DFT results

We ran DFT-r2SCAN on Ni<sub>7</sub>Li<sub>4</sub>Cu (Pm) and found that its magnetic moment is 0.27 μB/atom.

When InSiTe<sub>3</sub> (P-31m) is calculated with HSE06+D3(BJ), the calculated widest gap near the Fermi level is 0.780 eV and the calculated gap between filled and empty levels is 0.780 eV.